Simulation summary

According to r2SCAN+rVV10, an F atom (in ClF, which has no bond to the surface; bonded to Cl) of reacted ClF3 (split into ClF (with no bond to the surface), CH3F (with CH3 from the slab, with no bond to the surface) and F (on Si)) on α-cristobalite SiO2(101) with 4.9 Si-CH3 per nm² (coverage 0.61 per nm²) (remark: other products may be lower) has a bond length d(F-Cl) of 1.64 Å and a z coordinate relative to the highest non-hydrogen atom of the slab without adsorbate of 2.0 Å.
At the DFT-r2SCAN level, wurtzite-structure AlN with 8.33% of its cation sites occupied by Sc ((0001) film at -3% biaxial strain, one quasi-random Al44Sc4N48 cell) (remark: not checked against measurements) shows a static dielectric constant perpendicular to c at fixed strain of 7.84 and an εzz (static, z ∥ c) at constant strain of 9.28.
According to ωB97X-D3(BJ), the gas-phase reaction Si(CH3)3(NHSi(CH3)3) + SiH(OSiH3)3 → Si(CH3)3(Si(OSiH3)3) + Si(CH3)3(NH2) (second reactant: a molecular model of a hydride; surface modeled: silica) has a ΔS of reaction at 1 bar and 298 K of 18.1 J/(mol K) and a ΣZPE(products) − ΣZPE(reactants) of 2.0 kJ mol⁻¹.
According to r2SCAN with semicore states, amorphous In-Ga-Zn oxide (In:Ga:Zn = 3:1:2) (defect-free) (remark: such values missed their lab check; a learned potential made the glass) has a mean ¹⁷O QCC magnitude (C_Q, average of 7 quenched configurations) of 3.23 MHz, a smallest site-averaged ¹⁷O C_Q magnitude among 7 quenched models of 2.95 MHz, an average magnitude of the ¹⁷O quadrupole coupling constant C_Q, highest of 7 melt-quenched structures of 3.48 MHz, a scatter (1σ) of the mean size of the quadrupole coupling C_Q of ¹⁷O (over 7 quenched samples) of 0.18 MHz, a mean size of the quadrupole coupling C_Q of ⁶⁷Zn (mean over 7 quenched samples) of 20.9 MHz and a mean size of the quadrupole coupling C_Q of ⁶⁷Zn (lowest of 7 quenched samples) of 18.7 MHz.
According to ωB97X-D3(BJ), gaseous ZrBr2⁻ (doublet, anion of: zirconium dibromide) (remark: a ground state's spin is unsure) has a harmonic frequency 1 of 4 (lowest to highest) of 37 cm⁻¹, a harmonic frequency 2 of 4 (lowest to highest) of 38 cm⁻¹, a harmonic frequency 3 of 4 (lowest to highest) of 190 cm⁻¹ and a harmonic frequency 4 of 4 (lowest to highest) of 279 cm⁻¹.
At the ωB97M-V/SMD//B3LYP-D4 with no outer waters and a literature proton hydration energy level, the dissociation of aqueous [NbO(C2O4)(OH)(H2O)2] into H⁺ and [NbO(C2O4)(OH)2(H2O)]⁻ (ligand, in any protonation state: oxalate) (remark: this method missed its lab check; the method's mean absolute error on like measurements is 4.1 log units) shows a pK_a at 25 °C of -4.4 and a ΔG°_rxn(25 °C) of -24.9 kJ mol⁻¹.
According to rev-vdW-DF2//r2SCAN+rVV10, the reaction Hf(NMe2)4 → Hf(NMe2)3* + NMe2* (Hf(NMe2)4 = tetrakis(dimethylamido)hafnium) at a full inhibitor layer of 1,2,4-triazole (bound by triazole → C2H3N3*; 3.8 per nm²), less one molecule per cell, on bare ruthenium(0001) (1.57 nm² cell) (remark: not checked against measurements; the inhibitors move aside, over an unknown barrier) has a final-state energy with products adsorbed, relative to reactants at infinite separation of -1.48 eV.
At the harmonic transition-state theory on RPBE//rev-vdW-DF2 level, the Cl-transfer step from adsorbed SiH2Cl2 to the Ir(111) surface, SiH2Cl2* → SiH2Cl* + Cl* (remark: it probably has a faster way to split; only an estimate, as no saddle converged; a reactant or product has no intact minimum) shows a log10 of the reverse rate constant in s⁻¹ at 300 °C, per site at unit coverages of 4.1.
At the ωB97M-V/SMD//B3LYP-D4 level, TS2 of the aqueous SiF3-OSi(OH)3 + F⁻ reaction (Si–O cleavage, cluster model of SiO2) (3 further explicit waters, etchant at 1 mol/L, associative path; at this point: Si-O forms) shows a Wiberg bond index of the Si–O bond to the leaving group of 0.65, an IAO atomic charge at the Si centre of 2.03 e, an IAO atomic charge on the departing O atom of -1.03 e and a Si-O Wiberg bond order (forming bond) of 0.07.
According to rev-vdW-DF2//r2SCAN+rVV10, the reaction Mg(acac)* + F* + Sn(acac)2(g) → Mg(acac)2* + SnF(acac)(g) at a top Mg atom (originally bonded to 5 F) on MgF2(110) (1.58 nm² cell) (remark: not checked against measurements; a state may be metastable) has a ligand uptake energy (negative = exothermic) of 0.04 eV.
At the CCSD(T)//ωB97X-D3(BJ) level, the gas-phase oxidative addition IrCp(CO) + H2 → IrH2Cp(CO) (remark: the same calculation in ωB97M-V missed its lab check on activation energies; strong spin-orbit coupling is left out; its basis overbinds saddles with such heavy atoms, so the barrier is probably too low) shows a ΔH‡ (298 K, triplet path, vs. separated reactants) of 49.8 kJ mol⁻¹.
At the DFT-r2SCAN level, N_i–Sn_Hf in monoclinic hafnia in P2_1/c, #14 (charge +2, C1 symmetry, local vibrational mode: the 2nd highest of 2, an asymmetric O-N-O stretch) shows a fraction of the mode's kinetic energy localized on the defect's N atom of 0.62, a squared amplitude of the normalised mass-weighted eigenvector on one O atom at a distance of 1.38 Å from the defect N of 0.20 and a squared amplitude of the normalised mass-weighted eigenvector on one O atom at a distance of 1.35 Å from the defect N of 0.12.
At the r2SCAN+rVV10 level, the etch step *MoF3 + *F → MoF4(g) (the Mo is an adatom, and takes F from the terrace) on F-covered Mo(110) (0.9 F atoms per nm² on the terrace) (1.12 nm² cell) (remark: not checked against measurements; the open-shell product is less sure) shows a ΔE_rxn including desorption of the products of 4.20 eV.
According to DFT-r2SCAN, an In atom (bonded to 5 O; 3.59 Å from the defect) at interstitial H (charge -1; as H on metal; nearest metals Zn at 1.7 Å, Zn at 1.7 Å, Zn at 2.6 Å, Zn at 2.8 Å and Zn at 3.3 Å) in InGaZnO4 with an amorphous structure (remark: such values missed their lab check, which had only other elements; a learned potential made the glass; usually not the lowest form at this charge; includes a lasting rearrangement of the glass) has a quadrupole coupling constant C_Q of ¹¹⁵In of 186 MHz and an EFG tensor asymmetry of 0.78.
According to RPBE, Pd at the Σ3 (111)[1-10] symmetric tilt grain boundary in fcc Cu (one solute atom per 0.66 nm²) (remark: the same calculation in r2SCAN missed its lab check) has an E_seg,min (from a bulk Cu substitutional site, negative if bound) of 0.01 eV.
According to RPBE + harmonic transition-state theory on rescaled r2SCAN geometries and vibrations, interstitial Cl (Cl_i) diffusion in titanium nitride (TiN) in Fm-3m, #225 (at rest Cl takes a site of N and pushes that atom out, under 1 bar each of HCl and H2, as if the solution stayed dilute and no compound formed) (remark: not checked against measurements; the small cell strains the interstitial, raising its energy; the small cell strains the saddle, raising its energy) has a log₁₀[Φ/(atoms m⁻¹ s⁻¹)] at 100 °C of -141.2, a log₁₀[Φ/(atoms m⁻¹ s⁻¹)] at 400 °C of -70.7 and a log₁₀[Φ/(atoms m⁻¹ s⁻¹)] at 800 °C of -37.9.